| crystal | case | method | remark | initial-state O 1s binding-energy shift (relative to its element's mean in the defect-free film) [eV] | initial-state O 1s binding-energy shift (relative to the same atom without the defect) [eV] |
|---|---|---|---|---|---|
| low-density non-crystalline InGaZnO<sub>4</sub> (mass density 5.24 g/cm³) | O atom (bonded to 1 In, 1 Ga and 1 Zn; 2.90 Å from the defect) at an O vacancy holding one H (charge -1; as H on metal; the missing O was bonded to 2 In, 1 Ga and 1 Zn; nearest metals Zn at 1.8 Å, Ga at 1.9 Å, In at 2.0 Å, In at 2.6 Å and In at 3.8 Å) | r²SCAN | not checked against measurements; a learned potential made the glass; it may ionize in a larger cell; metals trap two of the electrons, and in HSE06 such forms are almost never as stable as charge +1; without the cell's charged background, about 0.2 eV higher per unit of positive charge; with the core hole its sign may differ | -0.10 | -0.11 |